Simulation summary

Calculations on slip by 1/3[2-1-10] on the (0001) plane in hexagonal SiC (carborundum) (P63mc, #186) (4H polytype, slip between the widely spaced planes (shuffle set), 2% biaxial compressive in-plane strain) with PBEsol on r²SCAN geometries (remark: not checked against measurements) yield an unstable SFE with out-of-plane relaxation only of 3804 mJ/m².
With r2SCAN, we obtain for V_O with added F near the a-HfO2/a-SiO2 interface (distance from interface 1 into the amorphous HfO2: 0.3 Å) (remark: one site in one model; not checked against measurements) an E_b(F) referenced to F interstitial 4.8 Å inside a-SiO2, bound > 0, E_F = E_C of a-HfO2 of 2.54 eV.